Calculated properties

We ran DFT-r2SCAN on Li2NiAsH (R3m) and found that its average volume per atom is 13.1 Å^3/atom. When lanthanum iridium iodide (La₂Ir₂I) (R-3m) is calculated with r2SCAN+rVV10, the average volume per atom is 28.4 Å^3/atom.